Simulation summary

Ba3CuGa2 (C2/c, No. 15) was studied in r2SCAN, where its Ga quadrupolar coupling constant C_Q (absolute value) equals 28.3 MHz and its highest-frequency Ga NQR line equals 14.7 MHz.
Pt9InAl2 (P4/mmm, No. 123) was studied in r2SCAN, where its Al quadrupolar coupling constant C_Q (absolute value) equals 0.742 MHz and its highest-frequency Al NQR line equals 0.223 MHz.
La2EuSi2 (P4/mbm) was studied in r2SCAN, where its Eu quadrupolar coupling constant C_Q (absolute value) equals 232 MHz, its highest-frequency Eu NQR line equals 69.5 MHz, its principal component of the electric field gradient at the silicon site equals 2.53 ×10²¹ V/m² and its asymmetry parameter of the electric field gradient at Si equals 0.12.
Within r2SCAN, Ta4NiGa (P4/mcc, No. 124) is found to have a Ni quadrupolar coupling constant C_Q (absolute value) of 30.0 MHz, a highest-frequency Ni NQR line of 15.0 MHz, a principal component of the electric field gradient at the gallium site of 5.00 ×10²¹ V/m², an asymmetry parameter of the electric field gradient at Ga of 0.00, a Ga quadrupolar coupling constant C_Q (absolute value) of 20.7 MHz and a highest-frequency Ga NQR line of 10.3 MHz.
Fe2CoPdPt4 (P4mm, No. 99) was studied in r2SCAN, where its Pd quadrupolar coupling constant C_Q (absolute value) equals 8.10 MHz and its highest-frequency Pd NQR line equals 2.43 MHz.
Within r2SCAN, La4CoPd (C2/c, No. 15) is found to have a Pd quadrupolar coupling constant C_Q (absolute value) of 86.7 MHz and a highest-frequency Pd NQR line of 25.0 MHz.
Within r2SCAN, BaIr2BP (I4mm) is found to have a B quadrupolar coupling constant C_Q (absolute value) of 1.19 MHz, a highest-frequency B NQR line of 0.593 MHz, a principal component of the electric field gradient at the phosphorus site of -3.88 ×10²¹ V/m² and an asymmetry parameter of the electric field gradient at P of 0.00.
CoZnGe (P42/mmc, No. 131) was studied in r2SCAN, where its Zn quadrupolar coupling constant C_Q (absolute value) equals 29.5 MHz, its highest-frequency Zn NQR line equals 8.16 MHz, its principal component of the electric field gradient at the germanium site equals 18.0 ×10²¹ V/m², its asymmetry parameter of the electric field gradient at Ge equals 0.49, its Ge quadrupolar coupling constant C_Q (absolute value) equals 85.5 MHz and its highest-frequency Ge NQR line equals 14.0 MHz.
Within r2SCAN+rVV10, KTiPSe5 (C2/m) is found to have a Ti quadrupolar coupling constant C_Q (absolute value) of 16.4 MHz, a highest-frequency Ti NQR line of 3.46 MHz, a principal component of the electric field gradient at the phosphorus site of 1.88 ×10²¹ V/m² and an asymmetry parameter of the electric field gradient at P of 0.89.
NbCo2Rh (P4/mmm) was studied in r2SCAN, where its Co quadrupolar coupling constant C_Q (absolute value) equals 43.6 MHz, its highest-frequency Co NQR line equals 9.14 MHz, its principal component of the electric field gradient at the rhodium site equals -6.77 ×10²¹ V/m² and its asymmetry parameter of the electric field gradient at Rh equals 0.00.
Within r2SCAN+rVV10, HfInBi2 (R-3m, No. 166) is found to have an In quadrupolar coupling constant C_Q (absolute value) of 209 MHz, a highest-frequency In NQR line of 34.8 MHz, a principal component of the electric field gradient at the bismuth site of -71.3 ×10²¹ V/m², an asymmetry parameter of the electric field gradient at Bi of 0.00, a Bi quadrupolar coupling constant C_Q (absolute value) of 728 MHz and a highest-frequency Bi NQR line of 121 MHz.
Rb2La2PaS6 (C2/m, No. 12) was studied in r2SCAN+rVV10, where its La quadrupolar coupling constant C_Q (absolute value) equals 40.3 MHz and its highest-frequency La NQR line equals 8.64 MHz.
Within r2SCAN, La2Ni4CuAs3 (P-4m2, No. 115) is found to have a Cu quadrupolar coupling constant C_Q (absolute value) of 15.9 MHz and a highest-frequency Cu NQR line of 7.97 MHz.
Within r2SCAN, BaVS3 (Pnma, No. 62) is found to have a V quadrupolar coupling constant C_Q (absolute value) of 11.2 MHz and a highest-frequency V NQR line of 2.40 MHz.
C10H22I2N10NiS2 (P-1, No. 2) was studied in r2SCAN+rVV10, where its S quadrupolar coupling constant C_Q (absolute value) equals 38.9 MHz, its highest-frequency S NQR line equals 21.4 MHz, its principal component of the electric field gradient at the iodine site equals -3.87 ×10²¹ V/m², its asymmetry parameter of the electric field gradient at I equals 0.80, its I quadrupolar coupling constant C_Q (absolute value) equals 64.4 MHz and its highest-frequency I NQR line equals 17.6 MHz.
CaPd4CuSn2 (R-3m) was studied in r2SCAN, where its Cu quadrupolar coupling constant C_Q (absolute value) equals 7.37 MHz, its highest-frequency Cu NQR line equals 3.68 MHz, its principal component of the electric field gradient at the tin site equals 9.99 ×10²¹ V/m² and its asymmetry parameter of the electric field gradient at Sn equals 0.00.